1. KLaHfSnO6 (F-43m): PBE (remark: doubtful: it includes the strain energy of another functional's geometry) formation energy per atom -2.5 eV/atom